Simulation summary

We ran SevenNet-l3i5 (machine-learned potential) on P substituting for O (4-fold site) in HInO2 (space group Pmn21) (1 in 16) and found that its substitutional energy is 4.77 eV. We ran LDA on a two-dimensional crystal of SnVS2Se2 (space group Pm) (1L) (remark: doubtful: differences from other cells or methods may come from unequal k-meshes, smearings or other settings) and found that its spin polarization near the Fermi level is 13.47 % and its maximum site-projected spin moment is 0.440 Bohr magnetons.